First-principles data

1. RbCrTe₂ (R3m): hybrid DFT (HSE06) magnetic moment 0.75 Bohr magnetons per atom
2. HfV₃N₄ (Pmm2), in the unit cell of HfNb₃N₄: DFT-PBEsol magnetic moment 0.08 Bohr magnetons per atom
3. AgMnInS₃ (P1), -1% (001) biaxial strain: DFT (r2SCAN) magnetic moment 0.00 Bohr magnetons per atom
4. MoPt3 (Pm-3m), on the lattice of CrPt3: TM magnetic moment 0.44 Bohr magnetons per atom